First-principles data

r2SCAN+rVV10 with HSE06 band edges run on Fd-3m LaRh2(111) on C2/c SnNb2O6(100) (remark: this method failed a lab check: a barrier's change between two metals on one substrate) finished: Schottky barrier to the conduction band = 0.30 eV, Schottky barrier to the valence band = 2.18 eV
r2SCAN with HSE06 band edges run on largely disordered Al3Ni/a-Al2O3 interface, with 7 O/nm² at the interface (remark: a learned potential made the glass; doubtful) finished: Schottky barrier to the valence band = 4.669 eV
HSE06 + SOC run on GaAs1−xSbx (x = 0.8125)/GaAs1−xSbx (x = 0.9375) heterojunction grown on AlP0.1875Sb0.8125(001) finished: Ec(GaAs0.0625Sb0.9375) - Ec(GaAs0.1875Sb0.8125) = 0.155 eV, Ev(GaAs0.1875Sb0.8125) - Ev(GaAs0.0625Sb0.9375) = -0.088 eV, computed energy gap of GaAs0.1875Sb0.8125 = 0.530 eV, computed energy gap of GaAs0.0625Sb0.9375 = 0.597 eV
r2SCAN with hybrid band edges run on a-Y0.7La0.3O0.91N0.39 on a gallium nitride substrate (remark: a learned potential made the glass) finished: valence band discontinuity (barrier for holes) = -0.47 eV